First-principles data

Task: estimate the DFT-HSE06 result for Rb2NiBrCl2I in Amm2 (on the lattice of Rb2PdBrCl2I).
Answer: computed min. direct gap 2.667 eV